formula	case	theory	remark	result
Co at the coincidence interface of Cu(111) with Ti-terminated TiN(111)	most stable site, one solute atom per 0.66 nm², matched at 4:3 surface cells, rotated by 30°, TiN strained by -2.4% and -2.4%	r²SCAN	an idealized interface, with no sites tried inside the TiN	d_min(Co-Cu) at the Co solute 2.40 Å; d_min(Co-Ti) at the Co solute 2.41 Å; Bader charge of the Co solute -0.20 e; μ_Hirshfeld(Co solute) 1.67 Bohr magnetons; cobalt solute atomic volume from Voronoi analysis 12.4 Å^3
Co at the coincidence interface of Cu(111) with Ta-terminated rock-salt TaN(111)	most stable site, one solute atom per 0.72 nm², matched at 13:9 surface cells, rotated by 13.9°, TaN strained by -2.3% and -2.3%	r²SCAN	an idealized interface, with no sites tried inside the TaN; the partner has distorted	d_min(Co-Cu) at the Co solute 2.40 Å; d_min(Co-Ta) at the Co solute 2.57 Å; Bader charge of the Co solute -0.16 e; μ_Hirshfeld(Co solute) 1.67 Bohr magnetons; cobalt solute atomic volume from Voronoi analysis 12.5 Å^3
Co impurity at the fcc-Cu Σ13(320)[001] STGB	most favorable segregation site, 1 solute per 0.69 nm²	r²SCAN	-	d_min(Co-Cu) at the Co solute 2.64 Å; Bader charge of the Co solute 0.26 e; μ_Hirshfeld(Co solute) 1.94 Bohr magnetons; cobalt solute atomic volume from Voronoi analysis 13.5 Å^3